DFT results

Compound, Space group, Case, Method, Remark, Result
NiAl (nickel monoaluminide), "Pm-3m, No. 221", "large monolayer-high island on the (110) surface, unreconstructed, Wulff shape at 0 K from the step along [1-10], the step along [1-11] and the step along [001]", DFT (PBEsol), the same calculation in r2SCAN+rVV10 missed its lab check, island width ratio w_max/w_min 1.40; fraction of the island perimeter made up of steps along [1-10] 38 %; fraction of the island perimeter made up of steps along [1-11] 14 %; fraction of the island perimeter made up of steps along [001] 48 %
Al, Fm-3m, "large monolayer island on the (100) surface, unreconstructed, Wulff shape at 0 K from the step along [010] and the step along [011]", DFT (PBEsol), the same calculation in r2SCAN+rVV10 missed its lab check; not converged with the slab's thickness or the k-mesh, island width ratio w_max/w_min 1.37; fraction of the island perimeter made up of steps along [010] 4 %; fraction of the island perimeter made up of steps along [011] 96 %